{"formula": "wurtzite AlN", "sg": "P63mc", "case": "Sr on Al's site, charge -1", "xc": "r2SCAN", "displacement of Sr from the lattice site [Å]": 0.06}